Calculated properties

BrCl3O [P21] | rev-vdW-DF2 | formation energy from the elements: 0.0 eV per atom
AlRbTe2O8 [P-1] | r2SCAN | cell volume per atom: 15 Å³/atom
Rb3W2Br9 [R3m] | r2SCAN+rVV10 | formation energy from the elements: -1.2 eV per atom
Ag3KTe2 [C2/m] | HSEsol | formation energy from the elements: -0.5 eV per atom
Bi2LuLiK2 [P-4m2] | HSE06 | computed minimum direct band gap: 1.76 eV
PbLuLi [F-43m] | r2SCAN | net spin moment: 0.0 μB per atom
RuPbO3 [Fd-3m] | r2SCAN+rVV10 | cell volume per atom: 13 Å³/atom
Mg2CaAsP [P3m1] | HSE06 | computed bandgap: 2.0 eV